{"formula": "gamma-TiAl", "sg": "P4/mmm", "xc": "mBEEF", "calculated band gap [eV]": 0.00, "experiment": "TiAl (phase not stated): band gap 0 eV (metallic, no gap)"}
{"formula": "Rb2LiGaF6", "sg": "Fm-3m", "xc": "DFT-HSE06", "calculated band gap [eV]": 8.85}
{"formula": "NaLi2MoF6", "sg": "R-3", "case": "under uniaxial strain of +1.5% in the [0001] direction", "xc": "DFT-HSE06", "calculated band gap [eV]": 4.49}
{"formula": "Ca4As2ClBr", "sg": "P2/m", "xc": "HSE12s", "calculated band gap [eV]": 2.12}
{"formula": "CdCN2", "sg": "R-3m", "xc": "N12-SX", "calculated band gap [eV]": 0.00}
{"formula": "Co8Sn", "sg": "I4/mmm", "xc": "r2SCAN+rVV10", "calculated band gap [eV]": 0.00}
{"formula": "Cd4S3Se", "sg": "I4/mmm", "case": "under uniaxial strain of +2% in the [100] direction, other dimensions fixed", "xc": "HISS", "calculated band gap [eV]": 1.23}
{"formula": "MgCdSn2O6", "sg": "Pm", "xc": "HSEsol", "calculated band gap [eV]": 2.93}
{"formula": "SrSnS2", "sg": "R-3m", "xc": "DFT-r2SCAN", "calculated band gap [eV]": 1.59}
{"formula": "YScO3", "sg": "P2_1/m", "xc": "evGW0@r2SCAN", "calculated band gap [eV]": 5.98, "experiment": "YScO3 (amorphous): band gap 6.0 eV (film)"}
{"formula": "Zr3CN", "sg": "R-3", "xc": "SOGGA", "calculated band gap [eV]": 0.00}
{"formula": "RaAs2O6", "sg": "P-31m", "xc": "DFT-HSE06", "calculated band gap [eV]": 5.12}